Simulation summary

Zn_5/Si(100)-p(2×2), clean, asymmetric dimers, no chemical reaction with the support / r2SCAN+rVV10 (remark: this method missed its lab check) / E(heaped or upright) − E(flat-lying) 0.82 eV